Simulation summary

At the DFT-PBE level, cubic NaBiS2 (space group Fd-3m, cubic) shows a ΔE_f of -0.76 eV atom⁻¹.

According to DFT-r2SCAN, orthorhombic CeCo2AsN (space group Cmcm, orthorhombic) has a ΔE_f of -0.80 eV atom⁻¹.